Computed values

Crystal & Symmetry & Case & Theory & Remark & Result \\
\hline
Ti (titanium) & P6$_3$/mmc & Ca_Ti at the unstable stacking fault along the 1/3[$\bar{1}$2$\bar{1}$0] slip path on (10$\bar{1}$0) & r2SCAN & this method probably overstates the magnetism & m_Ca at the fault-plane nearest site 0.05 μB; magnetic moment of Ca far from the fault 0.00 μB \\
gaseous (CF3)2C=CH2 & - & name: hexafluoroisobutene & G0W0@ωB97X-D3(BJ)//ωB97X-D3(BJ) & not checked against measurements & electron binding energy of occupied level 17, numbered downward from the highest with degenerate levels taken together 27.3 eV; electron binding energy of occupied level 18, numbered downward from the highest with degenerate levels taken together 38.3 eV; electron binding energy of occupied level 19, numbered downward from the highest with degenerate levels taken together 41.3 eV \\
the 180° domain wall on (010) in polar orthorhombic (Pca21) HfO2 & - & with the tetragonal pattern reversed and the polar layers in register, which is locally Pbca, strained across the polar axis by 0% along a and -1.5% along b & HSE06 on r²SCAN+rVV10 geometries & not checked against measurements & domain wall energy -38.1 mJ/m²; coherent domain-wall motion barrier per step, with O kept in its cation tetrahedron 564.9 mJ/m² \\
P_Te defect in a free-standing 2H-WTe$_2$ monolayer & - & - & dielectric-dependent range-separated hybrid r²SCAN & a charge is only barely stable; such values missed their lab check & (+/0) level relative to the valence band maximum 0.11 eV; (+/0) level's depth below the conduction band minimum 1.79 eV; (+1/0) transition level referenced to vacuum -5.09 eV \\
vapor-phase conversion of NiCl$_2$ into NiHBrCl$_2$ via HBr oxidative addition & - & - & ωB97X-D3(BJ) & spin-contaminated; a species has a lower, rearranged form & bromine–hydrogen distance across the broken bond in the product 3.87 angstrom; residual Br···H Mayer bond order in the product after cleavage of that bond 0.03; Ni-Br distance in the product (new bond) 2.46 angstrom; Mayer bond order between the newly bonded Ni and Br atoms in the product 0.45; Ni-H distance in the product (new bond) 1.42 angstrom; Mayer bond order between the newly bonded Ni and H atoms in the product 0.77 \\
Al$_2$O$_3$/Si(001) & - & Al atom (bonded to 4 O at 1.73 to 1.86 Å; 4.3 Å from the defect's centre; 3.2 Å into the amorphous Al2O3 from the interface) at a Si dangling bond (backed by two Si and one O) (charge -1; 0.6 Å into the Si from the interface) in a stack & r²SCAN ΔSCF on HSE06 geometries & atoms' shifts narrowly missed their lab check; one small model of the interface; the frozen core made Al's shifts 12% off in test molecules & E$_B$(Al 2p, with defect) − E$_B$(Al 2p, same atom without defect) -0.13 eV \\
interstitial H in amorphous In-Ga-Zn oxide (In:Ga:Zn = 5:1:3) & - & 168-atom sample no. 5 & r²SCAN + transition-state theory & a learned potential made the glass; the activation energy is too high, to judge by measurements & log D (base 10, D in cm²/s) for the +1 charge state at 100 °C -21.7; log D (base 10, D in cm²/s) for the +1 charge state at 200 °C -17.1; log D (base 10, D in cm²/s) for the +1 charge state at 300 °C -14.1 \\
Co on the Sc site at the Σ11 (113)[1$\bar{1}$0] symmetric tilt grain boundary in L1_2 Al$_3$Sc & - & solute coverage of one atom per 1.11 nm² & PBEsol & not checked against measurements & min E$_{seg}$ vs. substitutional solute in bulk Al$_3$Sc (E$_{seg}$ < 0: segregation favored) -0.96 eV \\
α-cristobalite SiO2(101) with 4.9 single silanols per nm² & - & reaction O-Si(NMe2)3* + NH3 → O-Si(NH2)(NMe2)2* + HNMe2 (co-reactant's ligand exchange; following O-H* + Si(NMe2)4 → O-Si(NMe2)3* + HNMe2; the grafted Si is bonded to one O of the surface), 1.63 nm² cell & HSE06-D3(BJ)//r²SCAN+rVV10 with a CCSD(T) cluster correction & r2SCAN+rVV10 missed its lab check on barriers; a higher saddle may lie on the way & reaction barrier with respect to the adsorbed initial state 1.50 eV; E(TS) − E(separated reactants) 0.90 eV; reverse barrier from the adsorbed products 1.44 eV \\
monoclinic zirconium dioxide & - & N$_{\mathrm{O}}$-Nb$_{\mathrm{Zr}}$ associate, 0 charge state, on the oxygen site with 4 zirconium neighbors between 2.15 and 2.27 Å & r2SCAN & such values missed their lab check & O 1s binding energy shift relative to defect-free bulk in the initial-state approximation (single atom 3.2 Å from the defect centre) -0.01 eV; initial-state O 1s core-level binding-energy shift relative to the perfect crystal, averaged over 3 atoms 3.4 Å from the defect center -0.01 eV; O 1s binding energy shift relative to defect-free bulk in the initial-state approximation (single atom 3.7 Å from the defect centre) 0.00 eV; O 1s binding energy shift relative to defect-free bulk in the initial-state approximation (single atom 4.7 Å from the defect centre) -0.09 eV \\
GaN (gallium nitride) & P6$_3$mc & Ca replacing Ga at a mixed edge–screw threading dislocation with an a+c Burgers vector, b = 1/3⟨11-23⟩, line direction [0001], slip plane (1$\bar{1}$00), lowest-energy core found, one defect every 10.4 Å along the line & HSE06 on r²SCAN geometries & the same calculation in r2SCAN missed its lab check in Si; may not be converged with the cell's size; the clean core glided as it trapped holes & dislocation binding energy for a Fermi level 1 eV above the valence band maximum, positive if attractive 3.03 eV; dislocation binding energy for a Fermi level 2.79 eV above the valence band maximum, positive if attractive 2.53 eV \\
TaC (tantalum carbide) & Fm$\bar{3}$m & interstitial rhenium (Re$_{\mathrm{i}}$) diffusion & r2SCAN & not checked against measurements & migration energy for three-dimensional diffusion 1.02 eV; dissolution energy of Re at the rate-limiting saddle point (reference: bulk rhenium) 11.58 eV \\
HfZrO$_4$ (HZO) & Pc & C$_{\mathrm{O}}$-Si$_{\mathrm{Hf}}$ associate, ferroelectric orthorhombic phase with alternating (001) planes of Hf and Zr, q = +2, at the O site neighboring 2 Hf at 2.12–2.24 Å and 2 Zr at 2.15–2.26 Å & r2SCAN & - & avg. Bader charge (2 O sites, 2.0 Å from defect center) -1.23 e; QTAIM charge of a single O atom 2.1 Å away from the defect centre -1.44 e; avg. Bader charge (2 O sites, 2.5 Å from defect center) -1.48 e; QTAIM charge of a single Zr atom 2.8 Å away from the defect centre 2.57 e; Bader charge on a single O atom at 2.8 Å from the defect centre, the lower of 2 distinct values there -1.44 e; q$_{Bader}$(O) for one atom 2.8 Å from the defect center (higher of 2 distinct values at this distance) -1.31 e \\
reactant-complex minimum on the gas-phase potential energy surface for the oxidative addition Rh(CH$_2$CHCH$_2$)(CO) + H$_2$S → RhH(CH$_2$CHCH$_2$)(SH)(CO) & - & singlet state & ωB97X-D3(BJ) & - & ΔS(298 K, 1 bar) relative to separated reactants -148.4 J/(mol K); total Hirshfeld charge of the reactant 1 fragment -0.16 e \\
C & Fd-3m & Si on C's site next to interstitial C, charge +1, spin 1/2, about Cs symmetry, nucleus: C with 3 C at 1.40 to 1.49 Å and 1 Si at 1.78 Å, 2.12 Å from the atom with the most spin & r²SCAN on HSE06 geometries & - & atomic spin population (Voronoi partitioning) 0.095 electrons \\
(001)-oriented ferroelectric PbZr$_{0.5}$Ti$_{0.5}$O$_3$ film (P4mm) sandwiched between short-circuited cobalt-terminated CoAl(001) electrodes & - & 17 cation planes thick, ending in PbO, ordered alloy, CsCl-type CoAl strained to fit the film, abrupt single-domain model & RPBE on r²SCAN+rVV10 geometries & the same calculation in HSE06 missed its lab check; sensitive to spin & Φ$_n$ (P pointing away from the interface) 1.09 eV; n-type Schottky barrier with polarisation pointing towards the interface 0.33 eV; p-type Schottky barrier with polarisation pointing away from the interface 1.40 eV; hole Schottky barrier height with polarization pointing toward the interface 2.16 eV \\
the reaction W(CO)6(g) + 3 O2(g) → W(s) + 6 CO2(g) & - & - & r²SCAN+rVV10//rev-vdW-DF2 & this method missed its lab check, putting depositions too far uphill & electronic contribution to the reaction energy -14.29 eV; Gibbs free energy change at 200 °C for gaseous reactants and products each at 1 bar -14.98 eV; Gibbs free energy change at 300 °C for gaseous reactants and products each at 1 bar -15.14 eV; Gibbs free energy change at 400 °C for gaseous reactants and products each at 1 bar -15.31 eV \\
clean Ge(100)-p(2×2) with buckled dimers & - & band of the rock of CH3 bonded to N (mixed with the antisymmetric deformation of CH3 bonded to N; the highest in wavenumber of 3 such; 4 modes per cell) at the reacting site after the step Hf(NMe2)4 → Hf(NMe2)3* + NMe2*, computational cell 1.3 nm² in area & PBEsol & not checked against measurements; another conformer than in r2SCAN+rVV10; the product may have lower forms & IR intensity per cell with the field normal to the surface 19 km/mol \\
bare Cu2O(111) & - & C atom (bonded to O and 2 C; one of 2 alike) of intact adsorbed acetylacetone (enol), coverage 0.81 per nm² & HSE06 ΔSCF on r²SCAN+rVV10 geometries & not checked against measurements; another termination may be more stable; the surface is metastable, as it has a lower form; includes a rearrangement of the slab; less sure, as electrons probably drifted into a level that the hole pulls down & C 1s XPS binding-energy shift w.r.t. C bonded to O and 2 C in gas-phase 2,4-pentanedione (Hacac), bond lengths C-O 1.25 Å and C-C 1.43 to 1.50 Å -0.81 eV \\
thermal ALD of CuAl on Al/Cu-terminated η2-CuAl(001) (axes b < c < a) from [Cu(Me-amd)]2, then Al(N(CH3)2)3, then H2 & - & doses: 10 Pa for 2 s then 100 Pa for 10 s then 100 Pa for 10 s, with 5 s purges, Me-amd: N,N'-dimethylacetamidinate & a mean-field microkinetic model on RPBE//rev-vdW-DF2 (worse than guessing on published processes) & this model missed its lab check; growth from the precursor alone may be false; the precursor already loosens a ligand as it lands; the model has no sink for the precursor's carbon, so any that stays limits growth; unlimited, CVD-like growth from an endless supply of gas, off the film's composition, with solid C favoured; the co-reactant alone keeps depositing its own metal & net Al loading per cycle at T = 400 °C 39000 atoms/nm²; net Cu loading per cycle at T = 400 °C 240 atoms/nm² \\
GeO$_2$/Ge(001) & - & Ge atom (bonded to 1 O at 1.79 Å and 3 Ge at 2.47 to 2.51 Å; 1.5 Å from the defect's centre; 0.9 Å into the amorphous GeO2 from the interface) at an O vacancy (charge 0; 1.5 Å into the amorphous GeO2 from the interface) in a stack & PBEsol ΔSCF on HSE06 geometries & atoms' shifts narrowly missed their lab check; one small model of the interface; includes this model's interface dipole & Ge 2p core-level shift relative to the mean binding energy inside defect-free Ge 0.68 eV; Ge 2p initial-state shift with respect to the average binding energy in the interior of the germanium without the defect 0.29 eV; final-state component of the Ge 2p CLS (vs. defect-free Ge interior average) 0.39 eV \\
the reaction SiCl2I* → SiCl2* + I* on Co/Si-terminated CoSi2(110) & - & - & r²SCAN+rVV10//rev-vdW-DF2 & not checked against measurements & energy change of the surface reaction, each species adsorbed on its own -0.14 eV \\
unsupported (100) slab of rutile GeO$_2$ (space group P42/mnm) containing 6 cation layers & - & 2×2 slab model with a 51 Å² cross section, 3 HF added to each of its two faces & r²SCAN+rVV10 & not checked against measurements; sensitive to the arrangement of H & absolute electrostatic potential energy difference between the vacuum regions on either side of the slab 0.53 eV; ionisation energy change ΔIE from the bare film (bulk band-edge reference, two-face average) -0.46 eV \\
Co(CO)$_2$* → Co(CO)* + CO* on the Al/Co-terminated CoAl(110) surface with 13.2 preadsorbed Al atoms/nm² & - & slab area 0.91 × 10⁻¹⁴ cm² per cell & optB88-vdW//rev-vdW-DF2 & the same calculation in rev-vdW-DF2 missed its lab check on clean surfaces' barriers & activation energy (E$_a$) relative to the adsorbed reactant state 0.63 eV; reverse barrier height, E$_b$,rev, from products at infinite separation on the surface 1.11 eV; TS energy shift, covered minus clean surface, gas-referenced -0.72 eV \\